Computed values

## (001)-oriented monoclinic CoAl<sub>5</sub> surface (space group P2/m), 6.5 Å film
DFT (PBE) results
density of states N(E) averaged over approximately E<sub>F</sub> ± 0.2 eV: 0.594 states/eV per atom

## Ti2SiGe (space group C2/m)
DFT (PBEsol) results
density of states N(E) averaged over approximately E<sub>F</sub> ± 0.2 eV: 0.513 states/eV per atom

## rhombohedral Mn<sub>2</sub>SbPSe<sub>6</sub> (space group R3), 2D slab, 2 layers
DFT-LDA results
density of states N(E) averaged over approximately E<sub>F</sub> ± 0.2 eV: 0.507 states/eV per atom
spin polarization P close to the Fermi level: 46.36 %
largest atomic spin magnetic moment: 3.726 μB

## orthorhombic ZrTiN (space group Pmn2<sub>1</sub>)
DFT (PBE) results
density of states N(E) averaged over approximately E<sub>F</sub> ± 0.2 eV: 0.511 states/eV per atom
VRH shear modulus G: 95.98 GPa
aggregate Young's modulus Y (VRH): 245.1 GPa

## (10-10)-oriented hexagonal RhB surface, 11.6 Å film
PBE+rVV10L results
density of states N(E) averaged over approximately E<sub>F</sub> ± 0.2 eV: 0.194 states/eV per atom

## (100)-oriented tetragonal Si<sub>3</sub>C<sub>2</sub>Ge surface (space group I-4m2), 6.5 Å film
r2SCAN meta-GGA results
density of states N(E) averaged over approximately E<sub>F</sub> ± 0.2 eV: 0.180 states/eV per atom

## hexagonal CoCu (space group P6<sub>3</sub>/mmc)
RPBE results
density of states N(E) averaged over approximately E<sub>F</sub> ± 0.2 eV: 0.988 states/eV per atom
Fermi-surface average of v<sub>F</sub>: 3.155 10⁵ m/s
spin polarization P close to the Fermi level: -66.77 %
largest atomic spin magnetic moment: 1.528 μB

## (100)-oriented tetragonal SrCu<sub>2</sub>Ge<sub>2</sub> surface (space group I4/mmm), 8.4 Å film
DFT (PBEsol) results
remark: doubtful
density of states N(E) averaged over approximately E<sub>F</sub> ± 0.2 eV: 0.422 states/eV per atom